Computed values

formula	case	method	remark	E_slab+ads − E_slab − E_ads,free [eV]
MgCp2 adsorbed on a free monolayer of MoS2, with one top S in 16 missing	intact molecule, surface coverage 0.72 nm^-2	ωB97M-V//r2SCAN+rVV10	not checked against measurements	-0.68
NH2 adsorbed on β-Si3N4(0001) carrying 6.0 F atoms and 6.0 NH groups per square nanometre	intact molecule, surface coverage 0.67 nm^-2	ωB97M-V//r2SCAN+rVV10	not checked against measurements	-0.36